MACE-MPA-0 (machine-learned potential) gives Mn_Ta (site 3 of 3) in ordered TaW0.8Mo0.2 (space group P4/mmm, tetragonal) (1-in-20 replacement) an energy of substitution of 0.95 eV. MS1 gives S_N (next to 2 Hf, 2 Ti and 2 Zr) in HfN2TiZr2 (space group Amm2, orthorhombic) (1-in-8 replacement) (remark: doubtful: it includes the strain energy of another functional's geometry) an energy of substitution of 1.16 eV. r²SCAN+SOC gives Cl_S (site 2 of 2) in S3Sc6Se2 (space group C2/m, monoclinic) (1-in-9 replacement) an energy of substitution of 1.87 eV. SevenNet-0 (machine-learned potential) gives Si_In in InTe-II (1-in-16 replacement) an energy of substitution of 1.09 eV. rVV10 gives Ru_Mo in MoO3-II (1-in-8 replacement) an energy of substitution of 5.40 eV. DFT (PBEsol) gives P substituting for Si in Ca3SiO (space group Imma) (1 in 8) (remark: doubtful) an energy of substitution of -0.88 eV. hybrid DFT (HSE06) predicts that Bi_Pb (site 1 of 2) in NbO6Pb2Zr (space group R3m, rhombohedral) (1-in-8 replacement) (remark: doubtful: a missing or small moment may come from starting with too little spin, or none) has an energy of substitution of 0.17 eV. r²SCAN+SOC gives Cu_Pd in Ge2Ni2PdPt (space group P4mm, tetragonal) (1-in-4 replacement) an energy of substitution of 1.25 eV. SCAN+rVV10 predicts that Na_Cd in As4Cd2Ge (space group Pnma, orthorhombic) (1-in-8 replacement) (remark: doubtful: it includes the strain energy of another functional's geometry) has an energy of substitution of -0.17 eV. DFT (PBEsol) predicts that Au substituting for Nb in NbTe4 (space group C2/c) (1 in 6) (remark: doubtful) has an energy of substitution of 2.97 eV. hybrid DFT (HSE06) predicts that Bi_Mo (site 2 of 2) in Mo2S8WZr (space group P3m1, trigonal) (1-in-8 replacement) (remark: doubtful: it includes the strain energy of another functional's geometry) has an energy of substitution of 6.01 eV. r²SCAN+SOC predicts that W_Zr in AuNi2Zr2 (space group P4/mbm, tetragonal) (1-in-12 replacement) (remark: doubtful: it includes the strain energy of another functional's geometry) has an energy of substitution of 2.19 eV.